First-principles data

According to DFT (r2SCAN), K1 Li1 O5 Si2 (#4) has a net magnetic moment of 0.0 μB/atom.
According to hybrid DFT (HSE06), Cu2 S2 Sn1 Te2 Zn1 (#5) has a calculated band gap of 0.9 eV.
According to DFT (r2SCAN), the (10-14) surface of RbPrO2 (R-3m) has a surface energy of 0.5 J/m2.
At the hybrid DFT (HSE06) level, Ge1 In5 Sb3 Te1 (#1) shows a calculated band gap of 0.4 eV.
According to r2SCAN+D4, Sb3AsTe6 (P21/m) has a formation energy of -0.1 eV/atom.
According to r2SCAN+U, manganese orthogermanate (#227) has a net magnetic moment of 0.0 μB/atom.
According to HSE06, on the structure from r2SCAN, ZrGeO4 (I41/a) has an electronic permittivity in HSE06 of 4.29.
According to DFT (r2SCAN), Nb3 Rh7 (#65) has a bulk modulus of 262 GPa.
According to DFT-PBEsol, Cr3AlC2 MAX phase (#194) has a volume of 10 Å³/atom.
At the r2SCAN+rVV10 level, Ga1 Pr2 (#62) shows a density of 6.85 g/cm³, an energy above competing phases of 14 meV/atom and a states at Fermi level of 0.86 per eV per atom.
At the r2SCAN+rVV10 level, magnesium scandium sulfide thiospinel shows a net magnetic moment of 0.0 μB/atom.
According to G0W0 from r2SCAN, with spin-orbit coupling where it matters, at 300 K, Cd3 Se2 Te1 (#43) has a density-of-states mass of the electrons by G0W0 of 0.11 mₑ.